formula, symmetry, functional, remark, "E_mix (ref. CdMnTe2 and ZnMnTe2, both P312) [meV atom⁻¹]"
ZnCd2Mn3Te6, P312, SevenNet-l3i5 (machine-learned potential), not the ground state; doubtful: the cell and its end members may not have kept one structure, 17.06